Calculated properties

When ordered W$_{0.5}$Mo$_{0.5}$ [Cmmm] is calculated with DFT (PBEsol), the electronic density of states near the Fermi level (within about 0.2 eV) is 0.542 states/eV per atom.
When the (110) face of NiAg [Pm$\bar{3}$m] (12.7 Å film) is calculated with DFT (PBE), the electronic density of states near the Fermi level (within about 0.2 eV) is 1.367 states/eV per atom and the largest local spin magnetic moment μ$_{spin}$ is 0.514 Bohr magnetons.
We ran DFT (PBEsol) on the (001) face of TaB [Fm$\bar{3}$m] (13.8 Å film) and found that its electronic density of states near the Fermi level (within about 0.2 eV) is 0.175 states/eV per atom.
When the (010) face of Zr$_2$NbCN$_2$ [Imm2] (4.5 Å film) is calculated with r2SCAN meta-GGA (remark: doubtful), the electronic density of states near the Fermi level (within about 0.2 eV) is 0.417 states/eV per atom.
We ran DFT (PBEsol) on the (100) face of CoNiAl$_2$ [P2$_1$] (9.1 Å film) and found that its electronic density of states near the Fermi level (within about 0.2 eV) is 0.601 states/eV per atom.
When Au$_3$AgIn [P3m1] is calculated with DFT (PBE), the electronic density of states near the Fermi level (within about 0.2 eV) is 0.333 states/eV per atom.
When the (110) surface of PtAl [P4/mmm] (11.4 Å film) is calculated with DFT (PBE), the electronic density of states near the Fermi level (within about 0.2 eV) is 0.295 states/eV per atom.
When a sheet of TiSnS2Se2 [Cm] (2 layers) is calculated with DFT-LDA, the electronic density of states near the Fermi level (within about 0.2 eV) is 0.230 states/eV per atom.
We ran WC on the (110) face of CsCl-type CoAl (11.9 Å film) and found that its electronic density of states near the Fermi level (within about 0.2 eV) is 0.471 states/eV per atom.
We ran DFT (PBE) on the (010) face of ordered NiGe$_{0.5}$Si$_{0.5}$ [P2$_1$/m] (6.8 Å film) and found that its electronic density of states near the Fermi level (within about 0.2 eV) is 0.431 states/eV per atom.
When the (110) face of CoPtAl$_2$ [P4/mmm] (4.2 Å film) is calculated with DFT-LDA, the electronic density of states near the Fermi level (within about 0.2 eV) is 0.653 states/eV per atom and the largest local spin magnetic moment μ$_{spin}$ is 0.000 Bohr magnetons.
We ran optB88-vdW on a two-dimensional structure of 1T-TaS$_2$ [P$\bar{3}$m1] (2 layers) and found that its electronic density of states near the Fermi level (within about 0.2 eV) is 0.518 states/eV per atom.
When a two-dimensional structure of HfVS$_4$ [C2/m] (2 layers) is calculated with r2SCAN meta-GGA, the electronic density of states near the Fermi level (within about 0.2 eV) is 0.292 states/eV per atom, the spin polarization near E$_F$ is 93.39 % and the largest local spin magnetic moment μ$_{spin}$ is 1.116 Bohr magnetons.
When the (0001) face of hcp Ni [P6$_3$/mmc] (10.2 Å film) is calculated with DFT-LDA, the electronic density of states near the Fermi level (within about 0.2 eV) is 1.954 states/eV per atom, the spin polarization near E$_F$ is -81.06 % and the largest local spin magnetic moment μ$_{spin}$ is 0.608 Bohr magnetons.
We ran DFT (PBE) on the (11$\bar{2}$0) face of PtCuAl$_3$ [P3m1] (6.4 Å film) and found that its electronic density of states near the Fermi level (within about 0.2 eV) is 0.342 states/eV per atom.
We ran DFT (PBE) on the (100) face of RuCoGeSi [P2$_1$] (9.3 Å film) and found that its electronic density of states near the Fermi level (within about 0.2 eV) is 0.597 states/eV per atom and its largest local spin magnetic moment μ$_{spin}$ is 0.000 Bohr magnetons.